Simulation summary

[r2SCAN+rVV10] Li2CuSb in No. 216: net moment = 0.00 μB/atom
[DFT-r2SCAN] MnFe4Si3 in No. 38: density = 6.46 g/cm³, energy above competing phases = 11 meV/atom, cohesive energy = 4.76 eV/atom, states at Fermi level = 0.45 per eV per atom
[DFT-r2SCAN] ZrNiAl in P-62m, (11-21) surface: adsorption energy of whole H2 in r2SCAN = -0.54 eV
[r2SCAN+rVV10] HgAs2O6 in No. 162: energy of formation = -1.21 eV/atom
[DFT-r2SCAN] Ba2Sn(AsO4)2 in No. 166: shear modulus = 36 GPa, Young's modulus = 93 GPa
[r2SCAN+rVV10] In5SnSb3Te in P1, (203) surface: surface energy = 0.53 J/m2
[DFT-r2SCAN] Y36Ir12CO12 in No. 25, no spin: volume = 20.1 Å³/atom
[r2SCAN+rVV10] langasite-type La3Ga5ZrO14: net moment = 0.00 μB/atom